Simulation summary

* Ca2Pt4AuSn3 in P-4m2, neutral antisite Ca on the Sn sublattice (CaSn) (5-fold site), 30 atoms/cell: HSE06 hybrid DFT density of states within about 0.4 eV of the Fermi energy 0.333 states/eV per atom
* VCuAl in I4mm, neutral interstitial H atom (H_i), 27 atoms/cell: OFR2 density of states within about 0.4 eV of the Fermi energy 0.522 states/eV per atom
* Ba3Ag7In2 in R-3m: DFT (PBEsol) density of states within about 0.4 eV of the Fermi energy 0.517 states/eV per atom, shear modulus (VRH average) 16.41 GPa, E_VRH 44.45 GPa, c11 63.15 GPa, c12 39.17 GPa, c13 41.58 GPa
* CoCu3Al5 in C2, Cd substituting for Al (next to 4 Cu), 1 in 20: r2SCAN meta-GGA density of states within about 0.4 eV of the Fermi energy 0.393 states/eV per atom, spin polarization near EF -18.20 %, total spin magnetic moment of the cell 6.154 μ_B, largest local spin magnetic moment μ_spin 1.751 μ_B
* Ta3W in P4/mmm, substitutional Hf impurity at the W site (HfW), substitution level 1/8: optB88-vdW density of states within about 0.4 eV of the Fermi energy 1.127 states/eV per atom
* ZrRhSn in P-62c, Ir substituting for Rh (9-fold site), 1 in 12: optB88-vdW density of states within about 0.4 eV of the Fermi energy 0.423 states/eV per atom
* Sc2RhGa8 in Cmmm, neutral Ga monovacancy (VGa) (site 2 of 3), 33 atoms/cell: DFT-LDA density of states within about 0.4 eV of the Fermi energy 0.359 states/eV per atom
* Ti3TaAl2N2 in P3m1: rev-vdW-DF2 density of states within about 0.4 eV of the Fermi energy 0.428 states/eV per atom
* Ta2WMoSe8 in P1, substitutional S impurity at the Se site (SSe) (site 7 of 8), substitution level 1/16: HSE12 (remark: doubtful: the cells may differ in a second way, such as a distortion that only some of them made, so their differences needn't come from the stated change) density of states within about 0.4 eV of the Fermi energy 0.148 states/eV per atom
* La4AgAl in P4/mmm: HSE03 density of states within about 0.4 eV of the Fermi energy 1.031 states/eV per atom
* Co3PtCu5 in Fmm2: r2SCAN meta-GGA (remark: doubtful) density of states within about 0.4 eV of the Fermi energy 0.680 states/eV per atom
* Sr3Mg4Y in P4/mmm, neutral antisite Sr on the Y sublattice (SrY), 32 atoms/cell: SCAN+rVV10 density of states within about 0.4 eV of the Fermi energy 0.866 states/eV per atom
* Sr6N2OF3 in C2/m, neutral F monovacancy (VF) (site 1 of 2), 36 atoms/cell: r2SCAN+D3(BJ)-ATM density of states within about 0.4 eV of the Fermi energy 0.253 states/eV per atom
* Pd4In3Al in R3: DFT (PBEsol) density of states within about 0.4 eV of the Fermi energy 0.299 states/eV per atom
* LaI2 in Cm, neutral I monovacancy (VI) (site 1 of 2), 36 atoms/cell: HISS density of states within about 0.4 eV of the Fermi energy 0.746 states/eV per atom
* V2MnMo in P4/mmm: MS2 density of states within about 0.4 eV of the Fermi energy 0.585 states/eV per atom
* Cu2Ag3PdSn2 in Pm: GAM density of states within about 0.4 eV of the Fermi energy 0.316 states/eV per atom
* SrMg11Ni in P-1, neutral interstitial N atom (N_i), 26 atoms/cell: DFT (PBEsol) density of states within about 0.4 eV of the Fermi energy 0.499 states/eV per atom
* SrAg3Al2 in P6/mmm: DFT (PBEsol) density of states within about 0.4 eV of the Fermi energy 0.450 states/eV per atom
* Ca2PtPd3Al4 in P-4m2, neutral antisite Pd on the Pt sublattice (PdPt), 40 atoms/cell: HSE06 hybrid DFT density of states within about 0.4 eV of the Fermi energy 0.384 states/eV per atom
* RhNiP in P4/nmm, Al substituting for Ni, 1 in 8: r2SCAN meta-GGA density of states within about 0.4 eV of the Fermi energy 0.319 states/eV per atom
* TaWC in P-3m1, substitutional Nb impurity at the Ta site (NbTa) (site 2 of 2), doped with 25% niobium: HSE06 hybrid DFT density of states within about 0.4 eV of the Fermi energy 0.282 states/eV per atom
* Co7Pd2Ni5 in P3m1, Al substituting for Co (site 6 of 7), 14.3% Al: DFT (PBEsol) density of states within about 0.4 eV of the Fermi energy 1.286 states/eV per atom, spin polarization near EF -56.91 %, total spin magnetic moment of the cell 12.41 μ_B, largest local spin magnetic moment μ_spin 1.698 μ_B
* Ti4MoC4N in R-3m: HSE06 hybrid DFT density of states within about 0.4 eV of the Fermi energy 0.253 states/eV per atom
* γ-TiAl in P4/mmm, Ru substituting for Ti, 1 in 16: optB88-vdW density of states within about 0.4 eV of the Fermi energy 0.870 states/eV per atom
* SrAuSi in P3m1, neutral Si monovacancy (VSi), 54 atoms/cell: HSE06 hybrid DFT density of states within about 0.4 eV of the Fermi energy 0.418 states/eV per atom
* Mg2ScZn in F-43m, neutral Sc monovacancy (VSc), 32 atoms/cell: HSE06 hybrid DFT density of states within about 0.4 eV of the Fermi energy 0.371 states/eV per atom
* Y2Pt4NiAl3 in P-4m2, neutral Pt monovacancy (VPt) (site 3 of 3), 30 atoms/cell: vdW-DF2 density of states within about 0.4 eV of the Fermi energy 0.519 states/eV per atom
* Pt6CuIn in P4/mmm, neutral Pt-on-In antisite, 32-atom cell: r2SCAN meta-GGA (remark: doubtful: the average over energy may be far from the value at the Fermi level itself, and can even change the other way) density of states within about 0.4 eV of the Fermi energy 0.839 states/eV per atom
* La6RhZn2 in P-62m, neutral interstitial O atom (O_i), 27 atoms/cell: SCAN+rVV10 density of states within about 0.4 eV of the Fermi energy 1.057 states/eV per atom
* ZrTa2Pt2Se10 in P-3m1: r2SCAN meta-GGA density of states within about 0.4 eV of the Fermi energy 0.276 states/eV per atom
* Hf5N4 in R-3m, substitutional Ta impurity at the Hf site (TaHf) (site 1 of 3), substitution level 1/20: HSE06 hybrid DFT (remark: doubtful: the average over energy may be far from the value at the Fermi level itself, and can even change the other way) density of states within about 0.4 eV of the Fermi energy 0.349 states/eV per atom